Computed values

Task: estimate the r²SCAN result for Mg2HfIr2Ag (space group P4/mmm).
Answer: plasma energy in r2SCAN 4.12 eV, phonon-limited resistivity at 77 K by Ziman's formula in r2SCAN 1.65 μΩ cm, Drude lifetime of the electrons at 300 K in r2SCAN 31.1 fs, rise of the phonon-limited resistivity with temperature at 300 K in r2SCAN 0.358 % per K, ratio of the highest to the lowest resistivity by direction in r2SCAN 1.49 and phonon-limited resistivity at 300 K along the best direction in r2SCAN 8.27 μΩ cm

Task: estimate the derived from displacements and Berry phases for the dielectric response (r²SCAN+U) result for AlCrV2O8 (space group C2/m).
Answer: lowest polar vibration 246 cm⁻¹